compound, space group, case, method, remark, result
O diffusion into the Nb(110) surface, -, "1.6 O atoms/nm², from its most stable site up to 2.15 Å deep to that 2.15 to 4.3 Å deep", r2SCAN+rVV10 + harmonic transition-state theory on rescaled rev-vdW-DF2 geometries and vibrations, -, lg(k/s⁻¹) at 200 °C 2.5; lg(k/s⁻¹) at 300 °C 4.3; lg(k/s⁻¹) at 400 °C 5.6
"Al2O3 (amorphous, 7.2 surface F per nm²)", -, "surface Al atom (bonded to F and 4 O, and to S of the adsorbate; 1.7 Å below the adsorbate-free surface's top heavy atom) beside intact adsorbed EtSH, coverage 0.90 per nm²", HSE06 ΔSCF on r2SCAN+rVV10 geometries, "its lab check passed, but had no case like this; one small patch, and a learned potential made the glass; the surface is metastable, as it has a lower form; a bond of the surface opens", Al 2p3/2 binding energy shift relative to the substrate peak 0.39 eV
reaction Ru(hfac)2* → Ru(hfac)* + hfac* on Ru(0001), -, hfac: hexafluoroacetylacetonate, harmonic transition-state theory on RPBE//rev-vdW-DF2, -, "log10 kf(200 °C) in s⁻¹ 6.0; log10 kf(300 °C) in s⁻¹ 7.4; log10 kf(400 °C) in s⁻¹ 8.4; lg(k_rev/s⁻¹) at 300 °C, site-normalised, unit coverages 7.6"
porous low-k organosilicate glass (SiCOH) with two methyl groups per three Si atoms (simulated as Si27C18O45H54), -, "reaction Si-O + NH3 → Si-NH2 + H-O of one molecule with one Si-O bond, at one 1.63 Å bond picked for a low product, with the attacked Si bonded to 3 O and 1 C, and the leaving O to 2 Si at an angle of 138° to the bond", transition-state theory on r2SCAN+rVV10, not checked against measurements; the glass is a bond-switching model; no tunnelling or back reaction, "log10 prefactor (s⁻¹, incl. ZPE term, 900 °C) 10.7"
amorphous InGaZnO4 of low density (5.24 g/cm³), -, "In atom (neighbours O at 2.06, 2.08, 2.16, 2.16 and 2.23 Å; nearest metal In at 3.21 Å; 4.41 Å from the defect) at an O vacancy (charge +1; the missing O was bonded to 1 In and 2 Zn; nearest metals Zn at 2.0 Å, In at 2.2 Å, Zn at 2.9 Å, Ga at 3.1 Å and Ga at 3.3 Å)", HSE06 on r2SCAN geometries, a learned potential made the glass; it may ionize in a larger cell; this form is never the stable one in HSE06, s-projected atomic spin population (PAW sphere) 0.009 electrons; p-orbital spin population in the atom's PAW sphere 0.000 electrons; local d spin magnetization in the PAW sphere 0.000 electrons
reaction NbH3Cp2(g) + 4 SiH3N(CH3)2(g) → NbSi2(s) + 2 cyclo[CH(SiH3)CHCHCHCH](g) + 4 CH3NCH2(g) + 13/2 H2(g), -, -, ωB97M(2) with measured sublimation enthalpies and rev-vdW-DF2's formation energy of the solid, the same calculation in ωB97M-V missed its lab check, "change in enthalpy on reaction, ΔH, at 298 K 4.82 eV"
CH3C(CH2)CH3 adsorbed on Rh(111), -, -, detailed balance with unit sticking on optB88-vdW//rev-vdW-DF2, the same calculation in rev-vdW-DF2 missed its lab check on binding energies, log10 k_des(200 °C) in s⁻¹ 4.3; log10 k_des(300 °C) in s⁻¹ 6.5; log10 k_des(400 °C) in s⁻¹ 8.1
C atom occupying an interstitial site at the asymmetric Σ23 (5 -14 3)/(-5 -13 6) interface between bcc Mo grains misoriented by 40.5°, -, "site ranked 52 of 82 from the most stable by a learned potential, 0.66 solute atoms per nm²", RPBE, not checked against measurements, impurity segregation energy from the most stable site in the molybdenum bulk (negative if the impurity is bound) -0.89 eV
"hydroxylated α-cristobalite SiO2(101) (single silanols, 4.9 OH/nm²)", -, "band of the rock of CH3 bonded to N (mixed with the C-C stretch of CH bonded to two C and Hf; the 2nd highest in wavenumber of 3 such; 3 modes per cell) at the reacting site after the step O-H* + HfCp(NMe2)3 → O-Hf(C5H5)(NMe2)2* + HNMe2, 1.6 nm² cell", PBEsol, not checked against measurements; the product may have lower forms, IR band intensity per simulation cell (electric field along the surface normal) 87 km/mol
amorphous In-Ga-Zn-O (In:Ga:Zn = 2:1:3), -, "In atom (neighbours O at 2.07, 2.18, 2.19, 2.19, 2.32 and 2.52 Å; nearest metal Zn at 2.98 Å; 4.1 Å from the defect) at an O vacancy (charge +1; the missing O was bonded to 1 Ga and 2 Zn; nearest metals Ga at 1.7 Å, Zn at 2.0 Å, Zn at 2.1 Å, Zn at 3.0 Å and Ga at 3.5 Å)", LAK on r2SCAN geometries, a learned potential made the glass; this form is never the stable one in HSE06, s-projected atomic spin population (PAW sphere) 0.002 electrons; p-orbital spin population in the atom's PAW sphere 0.001 electrons; local d spin magnetization in the PAW sphere 0.000 electrons
tetragonal (P42/nmc) Hf0.5Zr0.5O2 with Gd on 18.8% of the cation sites and compensating vacancies on 4.69% of the O sites, -, "stress-free, one quasi-random Hf13Zr13Gd6O61 cell", r2SCAN+rVV10, "this method missed its lab check; the polar phase is strongly distorted; a more distorted form of the stress-free polar phase is lower; the tetragonal cell is distorted, and is tetragonal only on average; nearer to cubic than to tetragonal", energy relative to the polar orthorhombic Pca2_1 phase -83.0 meV per formula unit
GaAs (F-43m) with C on 3.7% of the As sites (8.1×10²⁰ cm⁻³), -, "periodic array of neutral dopants, at the undoped r2SCAN lattice", r2SCAN, the same calculation in HSE06 missed its lab check, "SOC-induced change in optical effective mass (undoped host, rigid bands, same hole concentration) 23 %"
a-Si3N4 with 4.3 NH2/nm² and 4.3 NH/nm², -, "reaction N-H* + Si2Cl6 → N-Si(SiCl3)Cl2* + HCl, 1.16 nm² cell, gas at 10 Pa", transition-state theory on HSE06-D3(BJ)//r2SCAN+rVV10, not checked against measurements; its edge-sharing tetrahedra may be unusually reactive; one patch of a glass that a learned potential made; the adsorbed by-product has given its proton to another atom; the slab has a lower form, −kB d ln k_des/d(1/T) of the gaseous product at 250 °C 0.76 eV; log10[k_des(product) (s⁻¹)] at 250 °C 9.2
non-crystalline In2O3, -, "In atom (bonded to 4 O at 2.04 to 2.12 Å), defect-free, quenched sample 3", r2SCAN, "such values missed their lab check, which had only other elements; a learned potential made the glass", ¹¹⁵In NQCC (C_Q) 186 MHz; EFG asymmetry parameter η 0.69
H-covered 4H-SiC(000-1) with bilayer steps, -, "reaction SiH2(g) + H* → SiH3* (insertion in a surface bond) at a surface Si atom at a step's edge, 2.62 nm² cell", ωB97M-V//r2SCAN+rVV10, not checked against measurements; a structure isn't fully relaxed, ETS relative to separated reactants -0.65 eV
a free-standing (011) film of 8 cation layers cut from polar orthorhombic (Pca21) Hf0.5Zr0.5O2, -, "polar axis c, Hf and Zr in alternate planes, in-plane lattice relaxed, with areas as cut, with 1 × (OH⁻ added on the positive face and H⁺ added on the negative face) per 37 Å² cell", LDA on r2SCAN+rVV10 geometries, not checked against measurements; sensitive to the arrangement of H, E_vac at the face with positive polarisation charge referenced to E_vac at the face with negative polarisation charge 0.83 eV
cubic gallium mononitride, F-43m, "Bi_N at the (111) intrinsic stacking fault, charge 0", PBEsol on r2SCAN geometries, not checked against measurements, segregation energy at the site closest to the fault plane (negative = bound) 0.089 eV; segregation energy at the lowest-energy site near the fault (negative = bound) -0.036 eV
gaseous OsH⁻, -, "triplet, anion of: osmium monohydride", ωB97M-V//ωB97X-D3(BJ), a ground state's spin is unsure, electronic energy difference E(quintet) − E(triplet) 0.13 eV
amorphous HfO2, -, "reaction Hf-O + HF → Hf-F + H-O of one molecule with one Hf-O bond, at one 2.25 Å bond picked as typical, with the attacked Hf bonded to 7 O, and the leaving O to 4 Hf at angles of 94°, 102° and 125° to the bond, in the product", r2SCAN+rVV10, a learned potential made the glass; other bonds change too; the molecule splits at another bond first, Hf···O separation of the attacked centre and the leaving atom 2.96 Å; Hf–F_mol distance at the attacked Hf 2.26 Å; separation between the incoming molecule's F and the transferred H 3.58 Å; distance of the transferred hydrogen atom from the leaving oxygen atom 1.03 Å
bare W(110), -, "(cyclopentadienyl)tris(dimethylamido)hafnium adsorbed on a full inhibitor layer of C6H6 (bound by C6H6 → C6H5* + ½ H2; 2.7 per nm²), less one molecule per cell,, 1.48 nm² cell, gas at 10 Pa", transition-state theory on rev-vdW-DF2//r2SCAN+rVV10, not checked against measurements; with estimated vibrations, "log10 of the equilibrium fractional coverage by the intact molecule at 250 °C, ignoring reactions -2.1"
"Si-N hydrolysis in Si(NH2)3-NH2 (SiN cluster model, aqueous, F⁻-assisted)", -, "3 further explicit waters, etchant at 1 mol/L, associative path", DLPNO-CCSD(T)/CBS//B3LYP-D4 plus ωB97M-V/SMD solvation, this method missed its lab check, "ΔG of the reactant complex vs. separated reactants (25 °C) 24.9 kJ/mol; ΔG‡(TS1) vs. separated reactants (Si–O formation, 25 °C) 102.2 kJ/mol; G(adduct intermediate) − G(separated reactants) at 25 °C 13.6 kJ/mol; Gibbs free energy of TS2 (Si–N bond cleavage) relative to the separated reactants at 25 °C 29.8 kJ/mol; ΔG of the product complex vs. separated reactants (25 °C) -21.0 kJ/mol"
"unsaturated bond on a Ga atom bonded to three N atoms, close to the interface of SiO2 on the polar faces of Al0.25Ga0.75N", -, "0.5 Å into the Al0.25Ga0.75N from interface 1, the metal face, (0001), of Al0.25Ga0.75N against SiO2", HSE06, one site in one model; shallow levels aren't counted, most stable defect charge state with the Fermi energy at the valence-band maximum of Al0.25Ga0.75N 1 e; equilibrium charge state with EF at the conduction band edge of Al0.25Ga0.75N -1 e
"SiH2(NEt2)2 adsorbed on Si(100)-(2×1), with one H on each dimer atom", -, "coverage 0.42 per nm², intact", r2SCAN+rVV10, -, "d_min(Si_ads···H_surf), nonbonded 2.70 Å"
gas-phase protolysis MoCp(CO)2(NO) + HCl → MoCl(CO)2(NO) + CpH, -, -, transition-state theory with Eckart tunneling on ωB97M-V//ωB97X-D3(BJ), this method missed its lab check on rates, "log10 k at 100 °C (high-pressure limit, k in cm³ molecule⁻¹ s⁻¹) -29.9; log10 k at 200 °C (high-pressure limit, k in cm³ molecule⁻¹ s⁻¹) -26.5; log10 k at 300 °C (high-pressure limit, k in cm³ molecule⁻¹ s⁻¹) -24.3; log10 k at 400 °C (high-pressure limit, k in cm³ molecule⁻¹ s⁻¹) -22.7"